First-principles data

[PBEsol] Ag3Cd in P-6m2: electrical resistivity at 300 K = 3.7 μΩ·cm
[PBEsol] NbTaC2 in I41/amd: electrical resistivity at 300 K = 18.0 μΩ·cm
[PBEsol] PdAgZn2 in Fm-3m: electrical resistivity at 300 K = 6.2 μΩ·cm
[r²SCAN] AlTaZrC in P-6m2: electrical resistivity at 300 K = 39.5 μΩ·cm
[PBEsol] NbW7 in P4/mmm: electrical resistivity at 300 K = 5.3 μΩ·cm
[r²SCAN] Rh3In in I4/mmm: electrical resistivity at 300 K = 48.1 μΩ·cm
[r²SCAN] ZnAu2 in Cmc21: electrical resistivity at 300 K = 10.7 μΩ·cm
[PBEsol] AlZnY2 in P4/mmm: electrical resistivity at 300 K = 39.2 μΩ·cm